First-principles data

compound; space group; case; method; remark; result
amorphous In-Ga-Zn oxide (In:Ga:Zn = 1:4:1); -; "In atom (bonded to 5 O; to 6 O without the defect; 2.61 Å from the defect) at an O vacancy (charge +2; the missing O was bonded to 2 In and 1 Ga; nearest metals Ga at 2.2 Å, In at 2.5 Å, In at 2.6 Å, Ga at 3.1 Å and In at 3.4 Å)"; DFT-r2SCAN; "not checked against measurements; a learned potential made the glass; without the cell's charged background, about 0.2 eV higher per unit of positive charge; with the core hole its sign may differ"; "In 1s binding energy shift in the initial-state approximation, relative to the In mean in the pristine film 0.15 eV; initial-state In 1s core-level binding energy shift relative to the same atom in the defect-free structure 0.44 eV"
gas-phase reaction Ge(iPr)4 → GeH(iPr)3 + propene; -; -; transition-state theory on ωB97M-V//PBE0-D3(BJ); not checked against measurements; "base-10 logarithm of the high-pressure limiting rate constant (in s⁻¹) at 200 °C -28.2; base-10 logarithm of the high-pressure limiting rate constant (in s⁻¹) at 300 °C -20.7; base-10 logarithm of the high-pressure limiting rate constant (in s⁻¹) at 400 °C -15.5"
pristine Cu(111); -; "reaction Hf(OiPr)4 → C12H27HfO4* + H* (by C-H scission; Hf(OiPr)4 = tetraisopropoxohafnium) at a full inhibitor layer of acetylacetone (enol) (bound by Hacac → C5H7O2* + ½ H2; 2.7 per nm²), 1.48 nm² of surface per supercell"; r2SCAN+rVV10; "an unconfirmed saddle; the inhibitors move aside, over an unknown barrier"; "reacting C–H bond distance at the saddle point 1.74 Å; reacting H–Cu bond distance at the saddle point 1.75 Å; reacting C–Cu bond distance at the saddle point 4.53 Å"
bare monoclinic ZrO2(001); -; etch step HBr(g) → Br (on 2 Zr) + H (on 1 O) (HBr splitting its H-Br bond, starting over Zr and O), 1.07 nm² cell; r2SCAN+rVV10; "not checked against measurements; other bonds change too; the surface is metastable, as it has a lower form"; energy of the same dissociation (from the separated reactants to its lowest product found, which may be bonded otherwise than in the equation) -2.80 eV
splitting of surface-bound SiIN(C(CH₃)(NCH₃))(CH₃) into surface-bound SiN(C(CH₃)(NCH₃))(CH₃) and one iodine adatom on the NiSi(111) face terminated by both nickel and silicon; -; -; r2SCAN+rVV10//rev-vdW-DF2; not checked against measurements; ΔE of reaction with adsorbates at infinite separation -1.11 eV
gas-phase reaction SiEtCl3 → SiHCl3 + C2H4; -; -; r2SCAN-D4//PBE0-D3(BJ); not checked against measurements; ΔH‡ (298 K), one step 335.8 kJ/mol
diamond cubic Si; Fd-3m; In on Si's site next to In on Si's site, charge 0, atom: In with 3 Si at 2.49 to 2.50 Å and 1 In at 3.00 Å, part of the defect; r2SCAN ΔSCF; "such values missed their lab check, which had only other elements; one k-point can split like atoms by about 0.3 eV; less sure, as charge may have moved towards the hole"; "In 3d XPS chemical shift vs. In on the Si site (q = -1) 0.97 eV; core-hole screening contribution to the In 3d binding-energy shift with respect to substitutional In_Si with charge -1 -0.08 eV"
cubic LuRh₃C; Pm3̄m; DFT-r2SCAN optimised crystal structure; LAK; -; ρλ at constant λ 99.9 ×10⁻¹⁶ Ω m²
amorphous InGaZnO_x (In/Ga/Zn molar ratio 4/1/1); -; "O atom (bonded to 4 In; 3.01 Å from the defect) at an O vacancy holding one H (charge +1; as H on metal; the missing O was bonded to 3 In and 1 Ga; nearest metals In at 2.1 Å, Ga at 2.2 Å, In at 2.3 Å, In at 2.7 Å and Zn at 3.0 Å)"; HSE06 on r2SCAN geometries; "such values missed their lab check; a learned potential made the glass"; oxygen-17 quadrupolar coupling C_Q 3.18 MHz
CNH adsorbed on Al-terminated Al3Ta(110); -; -; rev-vdW-DF2; -; "shortest C–Ta bond length between adsorbate and surface 2.10 Å; shortest C–Al bond length between adsorbate and surface 2.10 Å; shortest N–Al bond length between adsorbate and surface 1.92 Å; intramolecular C–N bond length of the adsorbed species 1.35 Å; intramolecular N–H bond length of the adsorbed species 1.02 Å"
vapor-phase conversion of SiH₂I₂ and Al(C₂H₅)₃ into SiHI₂CH₂CH₃ and AlH(C₂H₅)₂ by exchange of ligands; -; -; ωB97X-D3(BJ); -; "ΔS of reaction at 1 bar and 298 K 4.7 J/(mol K); ΔZPE_rxn 0.0 kJ/mol"
phosphorus-doped oxide (PSG) with 1 P per 8 Si (Si₃₂P₄O₇₄ cell); -; reaction Si-O + H2 → Si-H + H-O of one molecule with one Si-O bond, at one 1.63 Å bond picked for a low product, with the attacked Si bonded to 4 O, and the leaving O to 2 Si at an angle of 156° to the bond, with the molecule beside it, before it reacts; r2SCAN+rVV10; the glass is a bond-switching model; "net charge on the attacked Si by Bader partitioning 3.27 e; leaving O Bader charge -1.64 e; Bader charge on the attacking H atom of the molecule 0.00 e; partial charge (Bader) on the transferred H 0.00 e"
amorphous InGaZnO_x (In/Ga/Zn molar ratio 2/3/1); -; "In atom (neighbours O at 2.06, 2.08, 2.18, 2.20 and 2.37 Å; nearest metal Zn at 3.25 Å; 4.43 Å from the defect) at an O vacancy (charge +1; the missing O was bonded to 2 In and 2 Ga; nearest metals Ga at 1.8 Å, Ga at 2.1 Å, In at 2.2 Å, In at 2.5 Å and Zn at 3.3 Å)"; LAK on r2SCAN geometries; "a learned potential made the glass; this form is never the stable one in HSE06"; "s-channel spin population in the atom's projector augmented-wave sphere 0.004 electrons; np↑ − np↓ within the atomic PAW sphere 0.002 electrons; d-orbital spin population in the atom's PAW sphere 0.001 electrons"
Hf(NEtMe)4 adsorbed on amorphous Al2O3 with 7.2 F per nm²; -; coverage 0.45 per nm², intact; r2SCAN+rVV10; "not checked against measurements; one small patch, and a learned potential made the glass; the surface is metastable, as it has a lower form; a bond of the surface opens"; adsorption energy (negative if bound) -2.79 eV
3C-carborundum; -; carbon vacancy defect (VC), global-minimum configuration found for each charge state; DFT-HSE06; not checked against measurements; "defect relaxation volume for q = 0 -2.3 Å3; lowest (most negative or least positive) strain derivative of the formation energy among defect orientations, (001) biaxial tension, q = 0 -84 meV/%; largest (most positive or least negative) strain derivative of the formation energy among defect orientations, (001) biaxial tension, q = 0 299 meV/%; strain sensitivity of the defect formation energy under [110] uniaxial tensile stress, signed minimum over orientations (q = 0) -44 meV/%; dE_f/dε for uniaxial stress ∥ [110] (ε > 0 in tension, q = 0, max. over orientations) 158 meV/%"
polar orthorhombic (Pca21) Hf0.5Zr0.5O2; -; (111) film at +2% biaxial strain, one quasi-random Hf16Zr16O64 cell; r2SCAN+rVV10; -; "Q_Bader(Hf), mean 2.74 e; Q_Bader(Zr), mean 2.69 e; Q_Bader(O), mean -1.36 e"
orthorhombic (Pca2_1) Hf₀.₅Zr₀.₅O₂(001) ferroelectric capacitor with Ti-terminated TiN(111) electrodes at zero bias; -; 8 cation planes thick, ordered alloy, rock-salt TiN strained to fit the film, abrupt single-domain model, polarization counted from cubic fluorite, with 1/6 O removed for each outermost cation at its top interface; PBEsol with a finer k-mesh on r2SCAN+rVV10 geometries; not checked against measurements; Eup − E_down per unit area 0.14 J m⁻²
N_O defect in a-In-Ga-Zn-O with a cation ratio of In:Ga:Zn = 3:1:1; -; at the oxygen site with four indium nearest neighbours at 2.12, 2.24, 2.34 and 2.37 Å prior to defect formation; DFT-r2SCAN; "a learned potential made the glass; not checked against measurements, and a related check on crystals missed; a single hole may be bound too weakly; one site in one model"; "(0/−) CTL below the CBM 0.46 eV; (0/−) CTL above the VBM 0.68 eV"
gas-phase dissociative electron attachment e⁻ + Si(NEtMe)(OMe)3 → Si(OMe)3 + NEtMe⁻; -; -; r2SCAN-D4//ωB97X-D3(BJ); not checked against measurements; thermochemical threshold at 0 K 3.47 eV
rhombohedral IGZO; R3m; oxygen monovacancy (V_O), ordered cell, site: O, coordination: 1 Ga + 3 Zn, charge: 0, defect conc.: 1E+20 cm-3, directional avg.; HSE06 (partly with r2SCAN force constants) + T-matrix and Boltzmann transport; "the same calculation in r2SCAN missed its lab check; the real, disordered material conducts heat much less well; probably a little high, from the phonon mesh; a lower structure may have been missed; this charge state may not be the stable one"; "relative reduction in κph (300 K) 22 %; thermal resistivity increment ΔW (300 K) 11 m K/kW"
ISF on (111) in a chemically disordered fcc Ag₀.₈₃₃Al₀.₁₆₇ alloy; -; segregation-free; RPBE on r2SCAN geometries; the same calculation in r2SCAN missed its lab check; fault energy 4.5 mJ/m²
a vacancy of S beside a vacancy of S in the same plane in free-standing monolayer WSSe (Janus 2H); -; -; DFT-HSE06; "depends on the cell's size; such values missed their lab check"; "(+/0) CTL above the VBM -0.19 eV; (+/0) CTL below the CBM 2.43 eV; Fermi-level position of the +1/0 charge-state transition, with the vacuum level as zero -6.01 eV"
Ba-doped monoclinic Hf₀.₅Zr₀.₅O₂ (P21/c) with Ba on 3.12% of cation sites and charge-compensating vacancies on 1.56% of O sites; -; film constrained in plane to the (001) net of the polar phase, biaxially strained by -1%, own lowest-energy orientation, alloy modeled by one Zr₁₆Hf₁₅BaO₆₃ SQS; r2SCAN+rVV10; -; "effective coordination number of Ba 5.8; mean Ba bond length 2.545 Å; effective coordination number of Hf 6.6; mean Hf bond length 2.116 Å; effective coordination number of Zr 6.6; mean Zr bond length 2.130 Å"
amorphous SiO₂ with 4.1 OH per 100 Å² of surface; -; "HfCl4 adsorbed on a full inhibitor layer of CF3COOH (bound by CF3COOH + OH* → C2O2F3* + H2O; 3.4 per nm²), 1.45 nm² of surface per supercell"; r2SCAN+rVV10; "one patch of a glass that a learned potential made; the slab has a lower form"; "shortest distance from the molecule's Hf to an inhibitor's O 2.31 Å; precursor Hf height relative to the top of the undisturbed layer (highest heavy atom) -0.3 Å; Bader charge of the adsorbate 0.01 e"